DFT results

Task: estimate the PET-OMat-S (machine-learned potential) result for trigonal AgCl2Cu (P3m1, trigonal) (+2.4% biaxial strain in the (0001) plane, other dimensions held).
Answer: lowest optical phonon at the zone centre (negative if imaginary) 11.68 cm⁻¹

Q: What does PBE give for rhombohedral BGaP2 (R3m, rhombohedral) (-1.6% biaxial strain in the (0001) plane)?
A: The lowest optical phonon at the zone centre (negative if imaginary) is 126.7 cm⁻¹.

Task: estimate the PBE result for orthorhombic HgMgSe4Zn2 (Pmm2, orthorhombic) (+0.5% biaxial strain in the (001) plane).
Answer: lowest optical phonon at the zone centre (negative if imaginary) 28.10 cm⁻¹

Q: What does GFN1-xTB (tight binding) give for Al4PAs2Sb (Pm) (-0.75% biaxial strain in the (010) plane)?
A: The lowest optical phonon at the zone centre (negative if imaginary) is -34.49 cm⁻¹.

Task: estimate the PET-OMat-S (machine-learned potential) result for MgGa2GeN4 (I-4) (-0.75% biaxial strain in the (001) plane).
Answer: lowest optical phonon at the zone centre (negative if imaginary) 196.0 cm⁻¹

Q: What does PBEsol give for hexagonal Ge3Si (P-6m2, hexagonal) (+3% uniaxial strain along [0001])?
A: The lowest optical phonon at the zone centre (negative if imaginary) is 52.51 cm⁻¹.

Task: estimate the PET-OMat-S (machine-learned potential) result for monoclinic LuNi4O8Sc (C2/m, monoclinic).
Answer: lowest optical phonon at the zone centre (negative if imaginary) -58.14 cm⁻¹

Task: estimate the PBE result for MgZnSe2 (R-3m).
Answer: lowest optical phonon at the zone centre (negative if imaginary) 39.06 cm⁻¹

Task: estimate the PBE result for trigonal F6Rb2Ti (P-3m1, trigonal).
Answer: lowest optical phonon at the zone centre (negative if imaginary) 56.17 cm⁻¹, mean electronic relative permittivity 2.267, long-wavelength refractive index (mean over directions) 1.506 and birefringence (extraordinary less ordinary index) -0.023

Q: What does PET-OMAD-S (machine-learned potential) give for rock-salt TaC (Fm-3m) (-2.4% biaxial strain in the (001) plane, other dimensions held)?
A: The lowest optical phonon at the zone centre (negative if imaginary) is 552.1 cm⁻¹.

Task: estimate the PET-OMat-S (machine-learned potential) result for rhombohedral IrLi2O6W (R-3, rhombohedral).
Answer: lowest optical phonon at the zone centre (negative if imaginary) 103.6 cm⁻¹

Q: What does PET-OMat-S (machine-learned potential) give for hexagonal CVZr2 (P6_3/mmc, hexagonal)?
A: The lowest optical phonon at the zone centre (negative if imaginary) is 42.32 cm⁻¹.

Q: What does MACE-MPA-0+D3(BJ) (machine-learned potential) give for rhombohedral GaInS2 (R3m, rhombohedral)?
A: The lowest optical phonon at the zone centre (negative if imaginary) is 61.87 cm⁻¹.

Q: What does PET-OMAD-S+D3(BJ) (machine-learned potential) give for trigonal ClPZr (P3m1, trigonal) (+2.4% biaxial strain in the (0001) plane, other dimensions held)?
A: The lowest optical phonon at the zone centre (negative if imaginary) is 136.3 cm⁻¹.

Q: What does PBE give for a free-standing 2D crystal of HfS2 (+2.25% biaxial strain in its plane)?
A: The lowest optical phonon at the zone centre (negative if imaginary) is 135.0 cm⁻¹.

Task: estimate the PET-MAD-S 1.6+D3(BJ) (machine-learned potential) result for orthorhombic Ba2O6TiZr (Amm2, orthorhombic) (-2% biaxial strain in the (100) plane).
Answer: lowest optical phonon at the zone centre (negative if imaginary) 81.36 cm⁻¹

Q: What does PET-MAD-S 1.6 (machine-learned potential) give for inverse perovskite AlCSc3 (on the lattice of Sc3GaC)?
A: The lowest optical phonon at the zone centre (negative if imaginary) is 208.3 cm⁻¹.

Task: estimate the SevenNet-l3i5 (machine-learned potential) result for trigonal Al5As5GaP (P3m1, trigonal).
Answer: lowest optical phonon at the zone centre (negative if imaginary) 39.70 cm⁻¹

Q: What does r2SCAN give for chalcopyrite Sb2SnZn (at 2 GPa)?
A: The lowest optical phonon at the zone centre (negative if imaginary) is 44.67 cm⁻¹.

Task: estimate the PBE result for tetragonal AlN2Sc (P4/mmm, tetragonal) (-1% biaxial strain in the (110) plane).
Answer: lowest optical phonon at the zone centre (negative if imaginary) 112.7 cm⁻¹

Task: estimate the r2SCAN result for tetragonal Li2MgO4Zr (I-4m2, tetragonal) (+1.6% uniaxial strain along [001], other dimensions held).
Answer: lowest optical phonon at the zone centre (negative if imaginary) -107.2 cm⁻¹, mean electronic relative permittivity 3.702, long-wavelength refractive index (mean over directions) 1.924 and birefringence (extraordinary less ordinary index) 0.035

Task: estimate the PET-OMat-S (machine-learned potential) result for trigonal CoFeNi (P3m1, trigonal).
Answer: lowest optical phonon at the zone centre (negative if imaginary) 100.2 cm⁻¹

Q: What does PBEsol give for HfNb (P21/m)?
A: The lowest optical phonon at the zone centre (negative if imaginary) is 68.76 cm⁻¹.

Task: estimate the SevenNet-0 (machine-learned potential) result for rhombohedral Cd3PbTe4 (R3m, rhombohedral).
Answer: lowest optical phonon at the zone centre (negative if imaginary) 16.50 cm⁻¹

Task: estimate the PBE+D3(BJ) result for trigonal BeSeTeZn (P3m1, trigonal).
Answer: lowest optical phonon at the zone centre (negative if imaginary) 57.85 cm⁻¹

Q: What does MACE-MPA-0 (machine-learned potential) give for Cd4S3Se (Pmm2) (-0.8% biaxial strain in the (001) plane)?
A: The lowest optical phonon at the zone centre (negative if imaginary) is 36.13 cm⁻¹.

Q: What does LDA give for cubic In4PSb3 (P-43m, cubic) (-1.5% uniaxial strain along [110])?
A: The lowest optical phonon at the zone centre (negative if imaginary) is 40.06 cm⁻¹.

Task: estimate the PET-MAD-S 1.6 (machine-learned potential) result for tetragonal Ge4PbS5 (I4/mmm, tetragonal).
Answer: lowest optical phonon at the zone centre (negative if imaginary) -148.6 cm⁻¹

Task: estimate the PET-MAD-S 1.6 (machine-learned potential) result for cubic H2La (Fm-3m, cubic) (on the lattice of LuH2).
Answer: lowest optical phonon at the zone centre (negative if imaginary) 1329 cm⁻¹

Q: What does MACE-MPA-0 (machine-learned potential) give for D03 Fe3Ga (on the lattice of Fe3Si)?
A: The lowest optical phonon at the zone centre (negative if imaginary) is 235.1 cm⁻¹.

Task: estimate the PBEsol result for monoclinic GeHf2O8Sn (P2/m, monoclinic).
Answer: lowest optical phonon at the zone centre (negative if imaginary) 86.65 cm⁻¹, mean electronic relative permittivity 4.609 and long-wavelength refractive index (mean over directions) 2.147

Task: estimate the PET-OMat-S (machine-learned potential) result for monoclinic Ga5InP3Sb3 (Cm, monoclinic).
Answer: lowest optical phonon at the zone centre (negative if imaginary) 43.25 cm⁻¹